Calculated properties

Within SevenNet-l3i5 (machine-learned potential), TaNbAsP (No. 8) is found to have a formation energy of -0.8 eV per atom. TiTaGe₂ (No. 25) was studied in DFT-PBE (remark: doubtful: it includes the strain energy of another functional's geometry), where its formation energy equals -0.3 eV per atom. Within DFT-PBE, SnGeSi₂O₈ (No. 10) is found to have a formation energy of -2.0 eV per atom. K₂Na₂OI₂ (No. 139) was studied in DFT-r2SCAN, where its formation energy equals -1.5 eV per atom.